clean Cu(111), reaction [C6H6N]* + Ta(NMe2)5 → NMe2* + [C6H6N]Ta(NMe2)4 (Ta(NMe2)5 = pentakis(dimethylamido)tantalum) at a full inhibitor layer of aniline (bound by aniline → C6H6N* + ½ H2; 5.4 per nm²), less one molecule per cell,, A = 1.48 nm², P = 10 Pa by transition-state theory on optB88-vdW//r2SCAN+rVV10 (remark: not checked against measurements; a surface atom is drawn up, over an unknown barrier; an inhibitor lifts off the surface, over an unknown barrier; from a constrained structure, not a true saddle; the products lie above the transition state; with estimated vibrations) -> log10 of the net rate per site in s⁻¹ at 150 °C, ignoring competing reactions -17.0, log10 of the net rate per site in s⁻¹ at 250 °C, ignoring competing reactions -13.3, log10 of the net rate per site in s⁻¹ at 350 °C, ignoring competing reactions -10.8
amorphous Al2O3 with 7.2 OH per nm², reaction O-H* + MoO2Cl2 → O-MoO2Cl* + HCl at a full inhibitor layer of octylphosphonic acid (bound by OctPO3H2 → OctPO3H2*; 4.5 per nm²), 1.11 nm² cell, gas at 10 Pa by transition-state theory on r2SCAN+rVV10 (remark: not checked against measurements; an unconfirmed saddle; one patch of a glass that a learned potential made; the reference layer relaxed to a lower form; the slab has a lower form; with estimated vibrations) -> log10 of the net rate per site in s⁻¹ at 250 °C, ignoring competing reactions -19.2, log10 of the net rate per site in s⁻¹ at 400 °C, ignoring competing reactions -14.7, log10 of the net rate per site in s⁻¹ at 550 °C, ignoring competing reactions -11.9
clean W(110), reaction [C4H9S]* + HfI4 → I* + [C4H9S]HfI3 at a full inhibitor layer of butanethiol (bound by BuSH → C4H9S* + ½ H2; 6.1 per nm²), less one molecule per cell,, A = 1.48 nm², P = 10 Pa by transition-state theory on rev-vdW-DF2//r2SCAN+rVV10 (remark: not checked against measurements; from a constrained structure, not a true saddle; the reference layer relaxed to a lower form; the top may be a constrained point on the way into the layer; with estimated vibrations) -> log10 of the net rate per site in s⁻¹ at 150 °C, ignoring competing reactions -26.9, log10 of the net rate per site in s⁻¹ at 250 °C, ignoring competing reactions -22.1, log10 of the net rate per site in s⁻¹ at 350 °C, ignoring competing reactions -18.8
clean NiAl(110) surface, reaction HfCp(NMe2)3 → Hf(C5H5)(NMe2)2* + NMe2* (HfCp(NMe2)3 = (cyclopentadienyl)tris(dimethylamido)hafnium), A = 0.92 nm², P = 10 Pa by transition-state theory on r2SCAN+rVV10 (remark: this method missed its lab check on sticking probabilities; crowded by its periodic images; the product can fall back, so it assumes a further step that takes 1 s; the saddle may be that of another motion) -> log10 of the net rate per site in s⁻¹ at 150 °C, ignoring competing reactions -6.0, log10 of the net rate per site in s⁻¹ at 250 °C, ignoring competing reactions -8.5, log10 of the net rate per site in s⁻¹ at 350 °C, ignoring competing reactions -10.1, log10 of the net rate per site in s⁻¹ at 450 °C, ignoring competing reactions -11.3
clean TiN(100) surface, reaction RuCpEt(CO)2 → Ru(C5H5)Et(CO)* + CO* (RuCpEt(CO)2 = dicarbonyl(cyclopentadienyl)(ethyl)ruthenium) at a full inhibitor layer of aniline (bound by aniline → C6H6N* + ½ H2; 4.5 per nm²), less one molecule per cell,, A = 1.78 nm², P = 10 Pa by transition-state theory on rev-vdW-DF2//r2SCAN+rVV10 (remark: not checked against measurements; from a constrained structure, not a true saddle; the product can fall back, so it assumes a further step that takes 1 s; with estimated vibrations) -> log10 of the net rate per site in s⁻¹ at 150 °C, ignoring competing reactions -29.3, log10 of the net rate per site in s⁻¹ at 250 °C, ignoring competing reactions -26.8, log10 of the net rate per site in s⁻¹ at 350 °C, ignoring competing reactions -25.1
a-SiO2 slab with 4.1 surface OH per nm², reaction O-[C5H10F3Si]* + MoO2Cl2 → O-MoOCl2(O[C5H10F3Si])* at a full inhibitor layer of (dimethylamino)dimethyl(3,3,3-trifluoropropyl)silane (bound by SiMe2(C2H4CF3)(NMe2) + H* → SiC5H10F3* + C2H7N; 2.1 per nm²), less one molecule per cell,, A = 1.45 nm², P = 10 Pa by transition-state theory on ωB97M-V//r2SCAN+rVV10 (remark: not checked against measurements; one patch of a glass that a learned potential made; the product can fall back, so it assumes a further step that takes 1 s; the slab has a lower form; with estimated vibrations) -> log10 of the net rate per site in s⁻¹ at 250 °C, ignoring competing reactions -10.9, log10 of the net rate per site in s⁻¹ at 400 °C, ignoring competing reactions -10.9, log10 of the net rate per site in s⁻¹ at 550 °C, ignoring competing reactions -11.6
hydroxylated monoclinic ZrO2(-111), with 4.5 bridging OH per nm², reaction O-H* + Ru(cymene)(chd) → O-Ru(cymene)(chd·H)* (Ru(cymene)(chd) = (1,3-cyclohexadiene)(p-cymene)ruthenium), 1.33 nm² cell, gas at 10 Pa by transition-state theory on optB88-vdW//r2SCAN+rVV10 (remark: r2SCAN+rVV10 missed its lab check on sticking probabilities; a lower path may exist; the product can fall back, so it assumes a further step that takes 1 s; the saddle may be that of another motion; with estimated vibrations) -> log10 of the net rate per site in s⁻¹ at 150 °C, ignoring competing reactions -11.2, log10 of the net rate per site in s⁻¹ at 250 °C, ignoring competing reactions -11.9, log10 of the net rate per site in s⁻¹ at 350 °C, ignoring competing reactions -12.5, log10 of the net rate per site in s⁻¹ at 450 °C, ignoring competing reactions -12.8
clean CoSi2(111) terminated by a Si-Co-Si trilayer, reaction [C6H6N]* + Ru(tmm)(CO)3 → [C6H6N]Ru(tmm)(CO)2* + CO (Ru(tmm)(CO)3 = tricarbonyl(trimethylenemethane)ruthenium) at a full inhibitor layer of aniline (bound by aniline → C6H6N* + H*; 3.6 per nm²), less one molecule per cell,, A = 1.10 nm², P = 10 Pa by transition-state theory on r2SCAN+rVV10 (remark: not checked against measurements; a lower path may exist; from a constrained structure, not a true saddle; with estimated vibrations) -> log10 of the net rate per site in s⁻¹ at 150 °C, ignoring competing reactions -23.1, log10 of the net rate per site in s⁻¹ at 250 °C, ignoring competing reactions -19.3, log10 of the net rate per site in s⁻¹ at 350 °C, ignoring competing reactions -16.6
clean Co(0001), reaction Mo(NtBu)2(NMe2)2 → Mo(NtBu)2(NMe2)* + NMe2* (Mo(NtBu)2(NMe2)2 = bis(tert-butylimido)bis(dimethylamido)molybdenum), A = 1.47 nm², P = 10 Pa by transition-state theory on optB88-vdW//r2SCAN+rVV10 (remark: r2SCAN+rVV10 missed its lab check on sticking probabilities; crowded by its periodic images; from a constrained structure, not a true saddle; with estimated vibrations) -> log10 of the net rate per site in s⁻¹ at 150 °C, ignoring competing reactions 4.2, log10 of the net rate per site in s⁻¹ at 250 °C, ignoring competing reactions 4.1, log10 of the net rate per site in s⁻¹ at 350 °C, ignoring competing reactions 4.1, log10 of the net rate per site in s⁻¹ at 450 °C, ignoring competing reactions 3.6
clean Ru(0001), reaction CCTBA → Co2(CO)5(C6H10)* + CO* (CCTBA = dicobalt hexacarbonyl tert-butylacetylene) at a full inhibitor layer of aniline (bound by aniline → C6H6N* + ½ H2; 1.9 per nm²), A = 1.57 nm², P = 10 Pa by transition-state theory on rev-vdW-DF2//r2SCAN+rVV10 (remark: not checked against measurements; from a constrained structure, not a true saddle; other bonds change too; the top may be a constrained point on the way into the layer; with estimated vibrations) -> log10 of the net rate per site in s⁻¹ at 150 °C, ignoring competing reactions 4.1, log10 of the net rate per site in s⁻¹ at 250 °C, ignoring competing reactions 3.0, log10 of the net rate per site in s⁻¹ at 350 °C, ignoring competing reactions 1.7
amorphous Ta2O5 with 4.7 OH per nm², carrying the product of O-H* + Mo(NMe2)4 → O-Mo(NMe2)3* + HNMe2 (with further changes of bonds), reaction Mo(NMe2)2(NMe2·H)* + H2 → MoH(NMe2)(NMe2·H)* + HNMe2, A = 1.27 nm², P = 10 Pa by transition-state theory on HSE06-D3(BJ)//r2SCAN+rVV10 (remark: not checked against measurements; one patch of a glass that a learned potential made; the precursor's own reaction is doubtful; the slab has a lower form) -> log10 of the net rate per site in s⁻¹ at 150 °C, ignoring competing reactions -9.2, log10 of the net rate per site in s⁻¹ at 250 °C, ignoring competing reactions -6.9, log10 of the net rate per site in s⁻¹ at 350 °C, ignoring competing reactions -5.4, log10 of the net rate per site in s⁻¹ at 450 °C, ignoring competing reactions -4.3
a-HfO2 slab with 6.7 surface OH per nm², reaction C7H8N* + H* → toluidine at a full inhibitor layer of p-toluidine (bound by toluidine + OH* → C7H8N* + H2O; 4.2 per nm²), A = 1.19 nm² per cell by transition-state theory on HSE06-D3(BJ)//r2SCAN+rVV10 (remark: r2SCAN+rVV10 missed its lab check on layers' densities and losses; one patch of a glass that a learned potential made) -> log10 of the net rate per site in s⁻¹ at 150 °C, ignoring competing reactions 1.9, log10 of the net rate per site in s⁻¹ at 250 °C, ignoring competing reactions 5.2, log10 of the net rate per site in s⁻¹ at 350 °C, ignoring competing reactions 7.3, log10 of the net rate per site in s⁻¹ at 450 °C, ignoring competing reactions 8.7
amorphous Si2N2O surface terminated with 1.7 NH2, 3.4 OH and 3.4 NH groups per nm², reaction O-H* + Mo(PhEt)2 → O-Mo(PhEt)(PhEt·H)* (Mo(PhEt)2 = bis(ethylbenzene)molybdenum), A = 1.18 nm², P = 10 Pa by transition-state theory on HSE06-D3(BJ)//r2SCAN+rVV10 (remark: r2SCAN+rVV10 missed its lab check on sticking probabilities; a higher saddle may lie on the way; a lower path may exist; an unconfirmed saddle; from a constrained structure, not a true saddle; its edge-sharing tetrahedra may be unusually reactive; one patch of a glass that a learned potential made; the product can fall back, so it assumes a further step that takes 1 s; the slab has a lower form) -> log10 of the net rate per site in s⁻¹ at 150 °C, ignoring competing reactions -15.4, log10 of the net rate per site in s⁻¹ at 250 °C, ignoring competing reactions -15.3, log10 of the net rate per site in s⁻¹ at 350 °C, ignoring competing reactions -15.2, log10 of the net rate per site in s⁻¹ at 450 °C, ignoring competing reactions -15.2
wurtzite CoO(0001) with 5.7 bridging OH per nm² (a model of cobalt's native oxide), reaction C4H12NOSi* + H* → C4H13NOSi at a full inhibitor layer of bis(dimethylamino)dimethylsilane (bound by SiMe2(NMe2)2 + H* → SiC4H12N* + C2H7N; 2.8 per nm²), 1.40 nm² cell by transition-state theory on r2SCAN+rVV10 (remark: this method missed its lab check on layers' densities and losses; the saddle may be that of another motion) -> log10 of the net rate per site in s⁻¹ at 150 °C, ignoring competing reactions -11.0, log10 of the net rate per site in s⁻¹ at 250 °C, ignoring competing reactions -5.0, log10 of the net rate per site in s⁻¹ at 350 °C, ignoring competing reactions -1.2, log10 of the net rate per site in s⁻¹ at 450 °C, ignoring competing reactions 1.1
native oxide of molybdenum, modeled as amorphous MoO3 with 4.1 OH per nm², reaction Hf(MeCp)2Me2 → C14H19Hf* + H* (by C-H scission; Hf(MeCp)2Me2 = dimethylbis(methylcyclopentadienyl)hafnium), A = 1.46 nm², P = 10 Pa by transition-state theory on r2SCAN+rVV10 (remark: this method missed its lab check on sticking probabilities; a higher saddle may lie on the way; an unconfirmed saddle; an upper limit; one patch of a glass that a learned potential made; other bonds change too; with estimated vibrations) -> log10 of the net rate per site in s⁻¹ at 150 °C, ignoring competing reactions -12.1, log10 of the net rate per site in s⁻¹ at 250 °C, ignoring competing reactions -10.1, log10 of the net rate per site in s⁻¹ at 350 °C, ignoring competing reactions -8.8, log10 of the net rate per site in s⁻¹ at 450 °C, ignoring competing reactions -8.2
product state of O-H* + MoCp2H2 → O-MoH(C5H5)2* + H2 on a-TiO2 at 4.1 OH nm⁻², reaction MoH(C5H5)2* + H2 → MoH2(C5H5)2* + H* (with that H on an atom that held the fragment, and then MoC10H12 leaves to the gas), A = 1.46 nm², P = 10 Pa by transition-state theory on HSE06-D3(BJ)//r2SCAN+rVV10 (remark: not checked against measurements; an approximate top, which may be no true saddle; an upper limit; one patch of a glass that a learned potential made; with estimated vibrations) -> log10 of the net rate per site in s⁻¹ at 150 °C, ignoring competing reactions -3.4, log10 of the net rate per site in s⁻¹ at 250 °C, ignoring competing reactions -2.0, log10 of the net rate per site in s⁻¹ at 350 °C, ignoring competing reactions -1.0, log10 of the net rate per site in s⁻¹ at 450 °C, ignoring competing reactions -0.3
a-WO3 with 4.1 OH/nm² (W native oxide model), reaction O-H* + HfCl4 → O-HfCl3* + HCl at a full inhibitor layer of trimethoxy(propyl)silane (bound by Si(nPr)(OMe)3 + H* → SiC5H13O2* + CH4O; 2.0 per nm²), A = 1.46 nm², P = 10 Pa by transition-state theory on r2SCAN+rVV10 (remark: not checked against measurements; a higher saddle may lie on the way; an unconfirmed saddle; one patch of a glass that a learned potential made; with estimated vibrations) -> log10 of the net rate per site in s⁻¹ at 150 °C, ignoring competing reactions -4.2, log10 of the net rate per site in s⁻¹ at 250 °C, ignoring competing reactions -3.5, log10 of the net rate per site in s⁻¹ at 350 °C, ignoring competing reactions -3.1
amorphous Si3N4 with 4.3 NH2 and 4.3 NH per nm², reaction N-H* + Ru(tmm)(CO)3 → N-Ru(CO)3(tmm·H)* (Ru(tmm)(CO)3 = tricarbonyl(trimethylenemethane)ruthenium) at a full inhibitor layer of pinacolborane (bound by HBpin + H* → BC6H12O2* + H2; 1.7 per nm²), 1.16 nm² cell, gas at 10 Pa by transition-state theory on ωB97M-V//r2SCAN+rVV10 (remark: not checked against measurements; its edge-sharing tetrahedra may be unusually reactive; one patch of a glass that a learned potential made; the product can fall back, so it assumes a further step that takes 1 s; the slab has a lower form; with estimated vibrations) -> log10 of the net rate per site in s⁻¹ at 150 °C, ignoring competing reactions -15.3, log10 of the net rate per site in s⁻¹ at 250 °C, ignoring competing reactions -14.9, log10 of the net rate per site in s⁻¹ at 350 °C, ignoring competing reactions -14.7
H-covered Si0.5Ge0.5(100)-(2×1) in which both atoms of every dimer carry one H each, reaction Si-H* + PH2(tBu) → Si-PH(tBu)* + H2 (PH2(tBu) = (tert-butyl)phosphine), A = 1.22 nm², P = 10 Pa by transition-state theory on HSE06-D3(BJ)//r2SCAN+rVV10 (remark: r2SCAN+rVV10 missed its lab check on sticking probabilities; one random arrangement of the alloy; with estimated vibrations) -> log10 of the net rate per site in s⁻¹ at 150 °C, ignoring competing reactions -16.0, log10 of the net rate per site in s⁻¹ at 250 °C, ignoring competing reactions -12.9, log10 of the net rate per site in s⁻¹ at 350 °C, ignoring competing reactions -10.8, log10 of the net rate per site in s⁻¹ at 450 °C, ignoring competing reactions -9.3
clean TiSi2(001) with the C54 structure, reaction MoCl5 → MoCl4* + Cl* at a full inhibitor layer of bis(dimethylamino)dimethylsilane (bound by SiMe2(NMe2)2 → SiC4H12N* + C2H6N*; 1.3 per nm²), A = 1.57 nm², P = 10 Pa by transition-state theory on rev-vdW-DF2//r2SCAN+rVV10 (remark: not checked against measurements; from a constrained structure, not a true saddle; other bonds change too; the inhibitors move aside, over an unknown barrier; the product can fall back, so it assumes a further step that takes 1 s; the slab has a lower form; with estimated vibrations) -> log10 of the net rate per site in s⁻¹ at 250 °C, ignoring competing reactions -1.4, log10 of the net rate per site in s⁻¹ at 400 °C, ignoring competing reactions -0.7, log10 of the net rate per site in s⁻¹ at 550 °C, ignoring competing reactions -0.2
a-InGaZnO4 slab with 6.9 surface OH per nm², reaction O-H* + Hf(NEtMe)4 → O-Hf(NEtMe)3* + HNEtMe (Hf(NEtMe)4 = tetrakis(ethylmethylamido)hafnium), A = 2.33 nm², P = 10 Pa by transition-state theory on r2SCAN+rVV10 (remark: this method missed its lab check on sticking probabilities; includes a rearrangement of the surface; one patch of a glass that a learned potential made; other bonds change too; the adsorbed molecule has a nearly broken bond; the slab has a lower form) -> log10 of the net rate per site in s⁻¹ at 150 °C, ignoring competing reactions 4.1, log10 of the net rate per site in s⁻¹ at 250 °C, ignoring competing reactions 4.1, log10 of the net rate per site in s⁻¹ at 350 °C, ignoring competing reactions 4.0, log10 of the net rate per site in s⁻¹ at 450 °C, ignoring competing reactions 4.0